Simulation summary

* SrCu in R-3m, (11-20) surface, 4.3 Å film: r2SCAN+SOC (remark: doubtful) density of states within about 0.2 eV of the Fermi level 0.474 states/eV per atom
* TiNiAl2 in No. 63, (001) surface plane, slab thickness = 12.5 Å: r2SCAN meta-GGA density of states within about 0.2 eV of the Fermi level 0.703 states/eV per atom
* Ga3NAsSb in No. 44, (100) surface plane, slab thickness = 3.7 Å: r2SCAN meta-GGA density of states within about 0.2 eV of the Fermi level 0.174 states/eV per atom
* Ta3NbMn2, (110)-cut slab, thickness ≈ 9 Å, indexed as {110} in the underlying cubic cell, Ti substituted for the outermost Mn: DFT (PBEsol) density of states within about 0.2 eV of the Fermi level 1.161 states/eV per atom
* Ti3CoS6 in No. 148, (11-20) surface plane, slab thickness = 8.6 Å: DFT (PBEsol) density of states within about 0.2 eV of the Fermi level 0.449 states/eV per atom, spin polarisation near the Fermi level -5.10 %, largest spin moment on one atom 0.912 μB
* YNi2Ga in P63/mmc, (11-20) surface, 10.2 Å film: GAM density of states within about 0.2 eV of the Fermi level 0.699 states/eV per atom
* YPdGa in No. 62, (001) surface plane, slab thickness = 7.5 Å: HSE06 hybrid DFT density of states within about 0.2 eV of the Fermi level 0.563 states/eV per atom
* Rb (rubidium) in No. 139, (001) surface plane, slab thickness = 16.0 Å: WC (remark: doubtful) density of states within about 0.2 eV of the Fermi level 0.887 states/eV per atom
* Co3Ga2Ge2 in No. 71, (100) surface plane, slab thickness = 3.9 Å: r2SCAN meta-GGA density of states within about 0.2 eV of the Fermi level 0.705 states/eV per atom
* Ta2Mo3 in P4/mmm, (110) surface, 9.0 Å film: DFT-LDA (remark: doubtful) density of states within about 0.2 eV of the Fermi level 0.724 states/eV per atom
* YbPtGe in No. 62, (001) surface plane, slab thickness = 3.7 Å: r2SCAN meta-GGA (remark: doubtful) density of states within about 0.2 eV of the Fermi level 3.184 states/eV per atom
* Ca2LaAg2Ge2, (11-20)-cut slab, ~11 Å thick, indexed on the ordered crystal's axes, outermost Ag replaced by Au: DFT (PBEsol) density of states within about 0.2 eV of the Fermi level 0.506 states/eV per atom
* SrIn5 in No. 191: TM density of states within about 0.2 eV of the Fermi level 0.500 states/eV per atom
* Hf3ZnGa3 in No. 12, (100) surface plane, slab thickness = 9.5 Å: r2SCAN meta-GGA density of states within about 0.2 eV of the Fermi level 0.550 states/eV per atom
* MgTiAuAg in No. 216, (110) surface plane, slab thickness = 6.8 Å: DFT (PBEsol) density of states within about 0.2 eV of the Fermi level 1.055 states/eV per atom
* Ru2Ir2Co in No. 160, (11-20) surface plane, slab thickness = 8.0 Å: DFT (PBEsol) density of states within about 0.2 eV of the Fermi level 1.330 states/eV per atom, spin polarisation near the Fermi level -7.25 %, largest spin moment on one atom 1.670 μB
* HfTa2Al2 in No. 127, (101) surface plane, slab thickness = 10.8 Å: HISS density of states within about 0.2 eV of the Fermi level 0.387 states/eV per atom
* Y5GeTe4 in No. 87, (001) surface plane, slab thickness = 12.0 Å: r2SCAN meta-GGA density of states within about 0.2 eV of the Fermi level 0.494 states/eV per atom
* LaYPd2In4 in Amm2, (010) surface, 11.4 Å film: DFT (PBEsol) (remark: doubtful) density of states within about 0.2 eV of the Fermi level 0.562 states/eV per atom
* WNi3Zn2 in No. 123, (110) surface plane, slab thickness = 7.5 Å: vdW-DF-cx density of states within about 0.2 eV of the Fermi level 0.691 states/eV per atom
* Y4Pd2Ag in R-3m, (10-11) surface, 4.2 Å film: DFT (PBEsol) density of states within about 0.2 eV of the Fermi level 1.023 states/eV per atom
* RhCo2 in No. 129, (100) surface plane, slab thickness = 5.2 Å: r2SCAN meta-GGA density of states within about 0.2 eV of the Fermi level 1.062 states/eV per atom, spin polarisation near the Fermi level -47.23 %, largest spin moment on one atom 2.088 μB
* Ni3CuAl2 in No. 65, (100) surface plane, slab thickness = 6.9 Å: DFT (PBEsol) density of states within about 0.2 eV of the Fermi level 0.692 states/eV per atom
* MgLa2Y in No. 12, (100) surface plane, slab thickness = 7.8 Å: HSE06 hybrid DFT density of states within about 0.2 eV of the Fermi level 1.112 states/eV per atom